At the rev-vdW-DF2 level, the band of the Si-O stretch of OH bonded to Si (mixed with the bend of OH bonded to Si; the lower in wavenumber of 2 such; one mode per cell) at the reacting site after the step O-H* + MoCl5 → O-MoCl4* + HCl on α-cristobalite SiO2(101) surface with 4.9 single silanol groups per nm² (cell area 1.6 nm²) (remark: such values missed their lab check in r2SCAN+rVV10; the product may have lower forms) shows an ω_harm of 892 cm-1.